Computed values

AlGa3In2NP5 [Cm] was studied in DFT (PBEsol), where its shear modulus (Hill average) equals 44.42 GPa, its Young's modulus (Hill average) equals 113.4 GPa, its highest zone-centre vibration of the computed cell equals 537.1 cm⁻¹, its energy of mixing from In5AlNP5 and Ga5AlNP5 in the Cm structure equals -11.10 meV/atom, its Poisson's ratio (Hill average) equals 0.276 and its Vickers hardness (empirical estimate) equals 6.707 GPa. Within PET-MAD-S 1.6 (machine-learned potential), Cu2PtZn3 [P4/mmm] is found to have a shear modulus (Hill average) of 37.69 GPa, a Young's modulus (Hill average) of 102.8 GPa, an elastic constant C11 of 165.6 GPa, an elastic constant C12 of 111.1 GPa, an elastic constant C13 of 123.8 GPa and an elastic constant C33 of 122.8 GPa. Within PET-OMat-S (machine-learned potential), ordered Hg0.25Cd0.25Zn0.5Se [Pmm2] is found to have a shear modulus (Hill average) of 19.66 GPa, a Young's modulus (Hill average) of 51.96 GPa, a Poisson's ratio (Hill average) of 0.322, a longitudinal speed of sound in a polycrystal of 3.566 km/s, a transverse speed of sound in a polycrystal of 1.829 km/s and an elastic Debye temperature of 203.7 K. Within MACE-MPA-0 (machine-learned potential), CuY2Zn [P4/mmm] is found to have a shear modulus (Hill average) of 33.28 GPa, a Young's modulus (Hill average) of 85.17 GPa, an elastic constant C11 of 98.90 GPa, an elastic constant C12 of 49.35 GPa, an elastic constant C13 of 48.38 GPa and an elastic constant C33 of 90.54 GPa.